Calculated properties

Within ωB97M-V//ωB97X-D3(BJ), the gas-phase protolysis Rh(EtCp)(cod) + CH3OH → Rh(CH3O)(cod) + EtCpH (EtCpH: 1-ethylcyclopentadiene, cod: 1,5-cyclooctadiene) is found to have a Eckart tunneling factor at the highest transition state (100 °C) of 1, a Eckart tunneling factor at the highest transition state (200 °C) of 1, a Eckart tunneling factor at the highest transition state (300 °C) of 1 and a Eckart tunneling factor at the highest transition state (400 °C) of 1.
Within r2SCAN on HSE06 geometries, a nearest-neighbor Mg(Si)–Hf(Si) pair in alpha-quartz SiO2 [P3221] (charge -1, spin 1/2, about C1 symmetry, nucleus: Si with 4 O at 1.61 to 1.62 Å, 3.14 Å from the atom with the most spin) (remark: HSE06, which gave the structure, may spread the hole too far; the isotropic part lacks core polarization) is found to have an isotropic ²⁹Si hyperfine coupling a of 0.29 MHz and an axial ²⁹Si hyperfine coupling b (A∥ = a + 2b) of -0.41 MHz.
Within r²SCAN, O migration by the interstitial mechanism in NbB2 [P6/mmm] (at the highest saddle for diffusion in three dimensions, O next to 2 B and 3 Nb) (remark: the real crystal is probably full of vacancies, unlike this ideal one) is found to have a vibrational energy ħω of O in the fixed host (lower of two modes across the path) of 82 meV and a vibrational energy ħω of O in the fixed host (higher of two modes across the path) of 82 meV.
interstitial H in amorphous In-Ga-Sn-Zn oxide (In:Ga:Sn:Zn = 2:1:1:2) (145-atom sample no. 5) was studied in DD-PBE0 + transition-state theory with r2SCAN prefactors (remark: a learned potential made the glass; the activation energy is too high, to judge by measurements on In-Ga-Zn oxides), where its log10 of the defect's diffusivity in cm²/s (charge +1, at 100 °C) equals -18.6, its log10 of the defect's diffusivity in cm²/s (charge +1, at 200 °C) equals -14.8, its log10 of the defect's diffusivity in cm²/s (charge +1, at 300 °C) equals -12.4 and its log10 of the defect's diffusivity in cm²/s (charge +1, at 400 °C) equals -10.7.